AlTiO3 (R3c, rhombohedral), (11-20)-oriented surface, 7.4 Å thick
functional: MACE-MPA-0 (machine-learned potential)
surface formation energy: 1.20 J m-2